Calculated properties

LaOs₂Al₂B (P4/mmm) by PBEsol → formation energy -0.50 eV per atom
RbTlAu2I4 (I222) by r2SCAN0 → volume 41.0 Å³ per atom
InAl₄P₃As₂ (Imm2) by GFN1-xTB (tight binding) → lowest optical phonon at the zone centre (negative if imaginary) 54.72 cm⁻¹
TaW (P4/nmm) by PET-OMAD-S (machine-learned potential) → shear modulus (Hill average) 75.70 GPa, Young's modulus (Hill average) 204.4 GPa, elastic constant C11 335.8 GPa, elastic constant C12 185.8 GPa, elastic constant C13 174.1 GPa, elastic constant C33 307.7 GPa